Simulation summary

We ran r²SCAN+rVV10 on the etch step (*O)3SiF + Cl2(g) → (*O)2SiClF + *OCl (Cl2 breaking the Si-O back bond) on amorphous SiO2 with 4.1 F/nm² (site with one Si atom initially bonded to one F (1.56 Å) and three O (1.61, 1.62, 1.63 Å), 1.45 nm² surface cell) (remark: one patch of a glass that a learned potential made; one site of one small amorphous model; the surface is metastable, as it has a lower form) and found that its ΔZPE of activation from the adsorbed state is -0.05 eV, its ZPE(TS) − ZPE(separated reactants) is -0.03 eV, its ZPE correction to E_ads before reaction is 0.02 eV and its ZPVE correction to ΔE_rxn (product relative to separated reactants) is 0.00 eV.